First-principles data

[r²SCAN] a-Ga-Zn-O (cation ratio Ga:Zn = 5:1), Ga atom (bonded to 6 O; to 5 O without the defect; 2.61 Å from the defect) at interstitial H (charge -1; as a hydroxyl; nearest metals Zn at 2.2 Å, Ga at 2.6 Å, Ga at 2.7 Å, Ga at 2.8 Å and Ga at 2.9 Å) (remark: such values missed their lab check; a learned potential made the glass; metals trap two of the electrons; includes a lasting rearrangement of the glass): ⁷¹Ga quadrupole coupling constant (C_Q) = -23.0 MHz, EFG tensor asymmetry = 0.36
[HSE06] baddeleyite (zirconia), Nb-vacancy pair (Nb_Zr–V_O), charge-state-specific ground-state geometry (remark: the supercell may bias an open shell's anisotropy; not checked against measurements): slope of the defect formation energy versus biaxial strain in the (001) plane (tensile positive) for charge state 0 = 40 meV/%, formation energy change per unit tensile strain under [100] uniaxial stress, defect charge 0 = 10 meV/%
[ωB97M-V/C-PCM//B3LYP-D4] hydrolysis of the Ge-H bond of Ge(GeH3)(SiH3)2-H (SiGe cluster model) in water, direct mechanism in pure water, no adduct, 3 extra explicit H2O (remark: this method missed its lab check; the change with temperature is unreliable; ωB97M-V's barriers for Ge and SiGe are far above those from measured etch rates): lg(k/s⁻¹) per bond from Eyring theory in pure H2O at 80 °C = -20.6, lg(k/s⁻¹) per bond from Eyring theory in pure H2O at 160 °C = -15.8
[ωB97X-D3(BJ)] pre-reactive complex for the protonolysis reaction TiBr4 + CH3CH2OH → Ti(CH3CH2O)Br3 + HBr in the gas phase, multiplicity: singlet: entropy difference ΔS vs. free reactants (298 K, 1 bar) = -146.9 J/(mol K), Hirshfeld partial charge summed over the first reactant's atoms = -0.21 e
[PBEsol] cubic platinum in Fm-3m, #225, free-standing (111) nanofilm (thickness 0.68 nm), 3-atomic-layer slab, ordered F adsorption on the top side at a coverage of 7.5 × 10¹⁴ atoms/cm²: optimized spacing between layers 1 and 2, counted from the top surface = 2.276 angstrom, optimized spacing between layers 2 and 3, counted from the top surface = 2.299 angstrom
[ωB97M-V//ωB97X-D3(BJ)] reaction of Ga(CH3O)F2 with CH3OH to form Ga(CH3O)2F and HF in the gas phase: ΔH of reaction at 298 K = 23.9 kJ mol⁻¹, free enthalpy of reaction Δ_rG at 100 °C and 1 bar = 33.4 kJ mol⁻¹, free enthalpy of reaction Δ_rG at 200 °C and 1 bar = 36.5 kJ mol⁻¹, free enthalpy of reaction Δ_rG at 300 °C and 1 bar = 39.6 kJ mol⁻¹, free enthalpy of reaction Δ_rG at 400 °C and 1 bar = 42.7 kJ mol⁻¹
[r²SCAN] amorphous In-Ga-Zn oxide (In:Ga:Zn = 3:2:1), Ga atom (bonded to 4 O; 2.84 Å from the defect) at an O vacancy holding two H (charge 0; as two H on metals; the missing O was bonded to 1 In, 1 Ga and 1 Zn; nearest metals Ga at 1.8 Å, Zn at 1.9 Å, In at 2.2 Å, Ga at 3.2 Å and Ga at 3.5 Å) (remark: not checked against measurements; a learned potential made the glass; with the core hole its sign may differ): Ga 1s binding energy shift without final-state effects, relative to the Ga average in the defect-free film = 0.18 eV, Ga 1s binding energy shift without final-state effects, relative to the same atom in the absence of the defect = -0.10 eV
[r2SCAN on HSE06 geometries] zinc-blende GaP in F-43m, Te on P's site next to a vacancy of P, charge +1, spin 1/2, about C1 symmetry, nucleus: Ga with 3 P at 2.37 to 2.38 Å, with the most spin (remark: this charge is never the stable one): spin-up minus spin-down electron count in the atom's Voronoi cell = 0.389 electrons
[rev-vdW-DF2] Ni(EtCp) adsorbed on Al-terminated NiAl(100) (remark: this method missed its lab check): E_form (ref. Ni(s), CH4(g), H2(g)) = 4.50 eV
[RPBE//r2SCAN+rVV10] fluorinated α-Al2O3(0001), with 15.3 F per nm², reaction Al(acnac)2* + F* + Hacnac(g) → Al(acnac)3* + HF(g) (acnac = 4-iminopent-2-en-2-olate) at a top Al atom (originally bonded to 3 O and 3 F), 1.37 nm² cell (remark: not checked against measurements; a state may be metastable; crowded by its periodic images): reaction energy of the ligand's uptake = 1.39 eV
[r2SCAN molecular dynamics] boron nitride, PKA on the B sublattice, hexagonal BN structure, atom with 3 N neighbours, 192 atoms at 0 K, lattice from r2SCAN+rVV10, recoil direction [-1 0.31 0.69 0.57] (47° from a bond), passing 0.8 Å from the N atom 4.0 Å along the path (remark: not checked against measurements; run without spin, though a magnetic state lies lower): E_stored (relaxed defects, E_PKA = 42.8 eV) = 18.34 eV
[r²SCAN] amorphous oxide with a metal composition of In:Ga:Zn = 2:1:2, O atom (bonded to 1 In, 2 Ga and 1 Zn; 2.57 Å from the defect) at an O vacancy holding two H (charge +2; as one H on metal and a hydroxyl; the missing O was bonded to 2 In and 1 Zn; nearest metals In at 1.8 Å, Zn at 2.5 Å, Zn at 2.7 Å, In at 2.8 Å and Zn at 3.2 Å) (remark: such values missed their lab check; a learned potential made the glass; the structure isn't a minimum in HSE06; includes a lasting rearrangement of the glass): ¹⁷O quadrupolar coupling constant C_Q = 1.86 MHz, EFG tensor asymmetry = 0.83
[ωB97M-V/SMD//B3LYP-D4] second transition state in the aqueous cleavage of the Si-O bond of Si(CH3)2-O in the ring Si(CH3)2O(SiH2O) (a cluster model of a low-k organosilicate) by F⁻, 3 further explicit waters, etchant at 1 mol/L, associative path; at this point: Si-O breaks: Wiberg bond index of the Si–O bond to the leaving group = 0.27, IAO atomic charge at the Si centre = 1.70 e, IAO charge on the leaving O = -1.14 e
[optB86b-vdW] antiparallel-stacked GeI2 bilayer in the AbC AcB configuration, registry given bottom first, anions in caps (remark: not checked against measurements): Δφ (electrostatic potential in vacuum, above minus below) = 9.3 mV, interlayer shear mode of rigid layers = 12.5 cm-1, rigid-layer LBM frequency = 24.8 cm-1, electrostatic potential offset Δφ of the upper layer relative to the lower (averaged over atomic positions) = 9.5 mV
[r2SCAN on HSE06 geometries] diamond-cubic Ge in Fd-3m, Pt on Ge's site, at the measured lattice, charge +1, spin 1/2, about C3v symmetry, nucleus: Ge with 1 Pt at 2.41 Å and 3 Ge at 2.46 Å, 2.41 Å from the atom with the most spin (remark: sensitive to the k-mesh): spin-up minus spin-down electron count in the atom's Voronoi cell = 0.188 electrons
[TASK] interstitial carbon near the 4H-SiC(0001)/Al2O3 interface, a-Al2O3/4H-SiC(000-1) C-face, interface 2, 4.4 Å into the a-Al2O3, q = +2: 1 Al + 2 O neighbours, q = -2: 3 Al + 1 O neighbours (remark: one site in one model; shallow levels aren't counted; includes a wider rearrangement of the stack; the defect moves or rebonds away from this site): stable charge state at the VBM of 4H-SiC = 2 e, q at E_F = E_CBM (4H-SiC) = -2 e